Simulation summary

Q: What does DFT-PBE give for orthorhombic Ni₃Cu₃Sn₂ [Pmm2] ((001) biaxial strain, ε = +0.5%)?
A: The cell parameter a is 4.330 angstrom, the lattice parameter b is 5.457 angstrom, the cell parameter along the c axis is 4.650 angstrom, the theoretical density is 9.132 g cm⁻³, the mean nearest-neighbor separation is 2.613 angstrom and the minimum first-shell coordination distance d_min of Cu is 2.552 angstrom.

Task: estimate the MACE-MPA-0 (machine-learned potential) result for orthorhombic calcium digermanide [Cmmm].
Answer: atomic volume 24 A^3/atom

Q: What does DFT-PBEsol give for monoclinic Pb₂P₂S₇ [C2] (under uniaxial strain of +1% in the [001] direction, other dimensions fixed)?
A: The hole effective mass (harmonic mean over directions) is 1.215 m_0, the strain energy is 0.272 meV/atom and the applied uniaxial stress (σ > 0 for tension) is 0.463 GPa.

When Ti2O3 (corundum, R-3c) is measured, the band gap is 0.2 eV (298 K).
Task: estimate the WC result for Th2S3-type titanium sesquioxide (remark: doubtful: the gap is so narrow that the bands may be crossed or inverted).
Answer: calculated band gap 0.1 eV